DFT results

Au3Ag in I4/mmm by r²SCAN+SOC => density of states N(E) averaged over approximately E_F ± 0.2 eV 0.269 states/eV per atom, mean Fermi speed 12.18 10⁵ m/s
AlCu₂Ni (100) in I-4m2, #119, 3.6 Å slab by MS-PBEl => density of states N(E) averaged over approximately E_F ± 0.2 eV 0.547 states/eV per atom
CuPdHf₂ (110) in P4/mmm, #123, 4.6 Å slab by PBEsol => density of states N(E) averaged over approximately E_F ± 0.2 eV 1.435 states/eV per atom
NbTa₈ (110) in I4/mmm, #139, 7.0 Å slab by r²SCAN+SOC => density of states N(E) averaged over approximately E_F ± 0.2 eV 1.401 states/eV per atom